First-principles data

clean TaC(100), etch step HF(g) → F (on 1 Ta) + H (on 1 C) (HF breaking its H-F bond), surface unit cell of 1.29 nm²; r2SCAN+rVV10; Bader charge of the reacting Ta atom at the transition state 2.12 e; Bader charge of the reacting C atom at the transition state -1.91 e; Bader charge of the reacting F atom at the transition state -0.75 e; Bader charge of the reacting H atom at the transition state 0.54 e